Computed values

PbFCl-type BaFCl, O_{F}, 12.5% O; mBJ; total magnetization of the cell 1 μ_B; largest on-site spin moment 0.748 μ_B
wurtzite LiBr, neutral V_{Br}, 36-atom cell; optB88-vdW; total magnetization of the cell 1.001 μ_B; largest on-site spin moment 0.027 μ_B
K6Si2O7 [P21/c], neutral H interstitial, 30-atom cell; DFT (PBE) (remark: doubtful: the moment doesn't fit the electron count, so bands are partly filled on this k-mesh); total magnetization of the cell 0.834 μ_B; largest on-site spin moment 0.070 μ_B
ordered In0.5Al1.5O3 [R3, No. 146], Sn_{In}, 1 in 4; PBEsol+D3(BJ); total magnetization of the cell 0.926 μ_B; largest on-site spin moment 0.247 μ_B
ordered In0.8Ga0.2P0.6As0.4 [Cm, No. 8], neutral Ga_{P} (site 2 of 3), 30-atom cell; DFT (r2SCAN) (remark: doubtful: the moment doesn't fit the electron count, so bands are partly filled on this k-mesh); total magnetization of the cell 1 μ_B; largest on-site spin moment 0.119 μ_B
ordered Sc0.75In0.25N [Pmmm, No. 47], Cd_{In}, 1 in 4; DFT (PBEsol) (remark: doubtful); total magnetization of the cell 0.223 μ_B; largest on-site spin moment 0.037 μ_B
GeSi2N4 [I-42d, No. 122], C_{N}, 1 in 16; PBE+D3(BJ); total magnetization of the cell 1 μ_B; largest on-site spin moment 0.229 μ_B
CsNiCl3 [P6_3/mmc, No. 194], Cu_{Ni}, 25% Cu; DFT (r2SCAN); total magnetization of the cell 7.002 μ_B; largest on-site spin moment 1.579 μ_B
ordered K0.5Rb0.5Au [Fm-3m, No. 225], neutral V_{Au}, 32-atom cell; DFT (PBE) (remark: doubtful); total magnetization of the cell 0.244 μ_B; largest on-site spin moment 0.002 μ_B
K4BePAs [R3m], neutral P-on-Be antisite, 28-atom cell; PBE+D3 (remark: doubtful); total magnetization of the cell 1 μ_B
BaSrCd4As4 [P-3m1], neutral Cd-on-As antisite (4-fold site), 30-atom cell; DFT (r2SCAN) (remark: doubtful: the moment doesn't fit the electron count, so bands are partly filled on this k-mesh); total magnetization of the cell 1.555 μ_B; largest on-site spin moment 0.140 μ_B
ordered AlP0.5As0.5 [R3m, No. 160], neutral V_{Al} (next to 1 As and 3 P), under -1% of biaxial strain in the (0001) plane ({111} on the underlying cubic axes), 28-atom cell; DFT (PBE) (remark: doubtful: the moment doesn't fit the electron count, so bands are partly filled on this k-mesh); total magnetization of the cell 1.645 μ_B; largest on-site spin moment 0.112 μ_B
CoSb3 skutterudite, neutral V_{Sb}, 32-atom cell; SCAN (remark: doubtful); total magnetization of the cell 1.029 μ_B
ilmenite-type MnSnO3 [R-3], Nb substituting for Sn, 1 in 8; r²SCAN+rVV10 (remark: doubtful); total magnetization of the cell 0.926 μ_B
ordered Sc0.5In0.25Al0.25N [I-4m2, No. 119], Cd_{Sc} (site 1 of 2), 1 in 8; DFT (PBEsol) (remark: doubtful); total magnetization of the cell 0.443 μ_B; largest on-site spin moment 0.061 μ_B
ilmenite-type LiAsO3 [R-3], Sn substituting for As, 1 in 8; RPBE+D3; total magnetization of the cell 1 μ_B; largest on-site spin moment 0.057 μ_B